Task: estimate the r2SCAN+rVV10 result for the reaction ZrH* + 3 F* → Zr vacancy + ZrHF3(g) at a top Zr atom (originally bonded to 6 F; already out on the surface, 6.4 Å from its lattice site) on fluorinated monoclinic ZrO2(-111), with 18.0 F per nm² (in a rebuilt form of the surface, 1.33 nm² cell) (remark: not checked against measurements; includes a rearrangement of the surface; the surface has many rebuilt forms, and lower ones may exist; the surface is metastable, as it has a lower form).
Answer: energy cost of releasing the etch product from the surface into the gas phase 2.74 eV

Task: estimate the ωB97M-V/SMD//B3LYP-D4 result for the aq. reaction producing Si(ONH2)(SiH3)2(OSiH3) + H2 from NH2OH + SiH(SiH3)2(OSiH3) (non-ionized species at 1 mol·L⁻¹ in pure water, solvent not modeled explicitly) (remark: checked against only a few measurements).
Answer: Gibbs free energy of reaction at 25 °C -66.4 kJ/mol and electronic energy difference ΔEel (products minus reactants) -66.1 kJ/mol

Task: estimate the RPBE on r2SCAN geometries result for one impact of a neutral 25 eV Ar atom on fluorinated monoclinic HfO2(-111), with 18.3 F per nm², after adding 3.1 HF per nm² (0° incidence (along the normal), aimed 0.1 Å from the top Hf atom, passing an F 1.7 Å above the top at 0.82 Å and an Hf at the top at 0.10 Å, slab temperature 0 K, at the time the force on the projectile peaks) (remark: not checked against measurements; one trajectory, not a mean).
Answer: P.E. w.r.t. the resting slab and a non-interacting projectile 7.31 eV

Task: estimate the PBEsol on r2SCAN geometries result for silicon substituting for hafnium in HfC (hafnium carbide) (space group No. 225) (chemical potentials bounded by the elemental phases or spontaneous vacancy formation, competing compounds not considered) (remark: not checked against measurements).
Answer: solution energy of Si under Hf-rich conditions, relative to bulk Si 4.61 eV and solution energy of Si under C-rich conditions, relative to bulk Si 3.39 eV

Q: What does r2SCAN+rVV10 give for polar o-Hf0.5Zr0.5O2 with 12.5% of the cations replaced by Y and 3.12% of the O sites left vacant as compensation (coherent with the (001) plane of the polar phase at +2% biaxial strain, in its own most stable orientation, one SQS supercell (Hf14Zr14Y4O62))?
A: The mean net Bader charge of Y is 2.25 e, the mean net Bader charge of Hf is 2.72 e, the mean net Bader charge of Zr is 2.68 e and the mean net Bader charge of O is -1.36 e.

Q: What does RPBE//rev-vdW-DF2 give for SiH2Cl on the Si-terminated (111) surface of CoSi2 precovered with 5.4 Co/nm² (1.12 nm² surface supercell) (remark: the same calculation in rev-vdW-DF2 missed its lab check on clean surfaces)?
A: The formation energy w.r.t. SiH4(g) + HCl(g) + H2(g) is -2.33 eV and the weakening of adsorption relative to the clean surface (positive if weaker) is -1.24 eV.

Q: What does DFT (r2SCAN) give for the In_Si–H complex near the Si(001)/HfO2 interface (distance from interface 1 3.0 Å, within Si, upper (001) face adjoining HfO2) (remark: one site in one model; its depth differs with its charge; not checked against measurements)?
A: The passivation reaction energy ΔEr (products minus reactants, H2 molecules as the atom reservoir, EF at mid-gap of Si) is -0.60 eV.

Q: What does transition-state theory on r2SCAN+rVV10 give for the reaction H* + H* → H2(g) (recombinative desorption) at a threefold atom at the trench's edge and the dimer atom that it bears (In-H and As-H) on β2 phase of the otherwise clean InAs(001)-(2×4) surface (surface cell area 2.96 nm²) (remark: this method missed its lab check on barriers)?
A: The log10 of the rate coefficient for crossing the barrier, in s⁻¹, at 400 °C is 2.9, the log10 of the rate coefficient for crossing the barrier, in s⁻¹, at 550 °C is 4.8 and the log10 of the rate coefficient for crossing the barrier, in s⁻¹, at 700 °C is 6.1.

Q: What does r2SCAN+rVV10 give for a single Ir adatom at an A step (with a square microfacet) of Ni(111) (remark: this method missed its lab check on barriers)?
A: The terrace migration energy for hopping, upper terrace is 0.046 eV, the diffusion barrier for hopping along the lower step edge is 0.695 eV, the E_hop for descent over the step (from the upper edge) is 0.883 eV, the Schwoebel barrier for hopping over the step edge (descent saddle less terrace saddle) is 0.698 eV, the step-edge exchange barrier for downward transport, referenced to the adatom at the upper edge is 0.010 eV and the Ehrlich–Schwoebel barrier for exchange (step-descent saddle energy minus terrace saddle energy) is -0.176 eV.

Task: estimate the DFT (r2SCAN) result for an O atom (bonded to 3 In and 1 Zn; 3.20 Å from the defect) at an O vacancy holding one H (charge +1; as H on metal; the missing O was bonded to 1 In, 1 Ga and 2 Zn; nearest metals In at 2.0 Å, Zn at 2.1 Å, Zn at 2.3 Å, Ga at 2.5 Å and In at 3.6 Å) in non-crystalline In–Ga–Zn oxide with [In]:[Ga]:[Zn] = 3:2:1 (remark: not checked against measurements; a learned potential made the glass; includes a lasting rearrangement of the glass; without the cell's charged background, about 0.2 eV higher per unit of positive charge; with the core hole its sign may differ).
Answer: initial-state ΔBE(O 1s) vs. the O mean in the defect-free film 0.08 eV and change in the atom's initial-state O 1s binding energy on introducing the defect 0.06 eV

Task: estimate the r2SCAN+rVV10 result for a polar o-phase (Pca21) Hf0.5Zr0.5O2 (111) layer between two grounded Rh (111) contacts (6 cation planes thick, ordered alloy, fcc Rh strained to fit the film, abrupt single-domain model, polarization counted from cubic fluorite, with 1/2 O removed and 1/2 F added for each outermost cation at its top interface, polarized toward the top interface, at the interface that the polarization points away from) (remark: not checked against measurements).
Answer: vertical distance between the outermost film cations and the electrode's surface plane 2.87 Å, buckling of the first electrode layer 0.15 Å, Q_Bader/A of the electrode's nearer half 0.92 e/nm², average Bader charge per O atom in the film's outermost O layer -1.23 e and largest outward offset of the film's O from its terminal cation layer 0.98 Å

Task: estimate the harmonic transition-state theory on RPBE//rev-vdW-DF2 result for CH3OH* dissociating to CH2OH* + H* on Ru(10-15) at 1.2 chd/nm² (1.69 nm² cell, chd: 1,3-cyclohexadiene) (remark: any barrier to entering the layer is left out).
Answer: base-10 logarithm of the reaction probability per incident gas molecule at 300 °C, if not blocked by the layer -10.0